Simulation summary

Crystal  Symmetry  Method  Electron effective mass m* [m0]
rhombohedral HgMg₄S₂Te₃  R3m, No. 160  DFT-PBEsol  0.10